{"compound": "cerium neptunium nitride (Ce₂Np₂N₇)", "space_group": "Fd3̄m, no. 227", "method": "HSE06", "calculated band-gap energy [eV]": 1.63}